First-principles data

Q: What does r2SCAN+rVV10 give for R-3 ScCl3(0001) on P-3m1 SnSe2(0001)?
A: The work of separation is 0.205 J/m², the shortest distance across is 3.78 Å and the interface dipole is -0.0383 eV.

Task: estimate the r2SCAN+rVV10 result for SnF$_3$(111) grown on Ba$_3$Nb$_2$O$_8$(0001).
Answer: work of separation 1.30 J/m², shortest distance across 2.14 Å and interface dipole 2.73 eV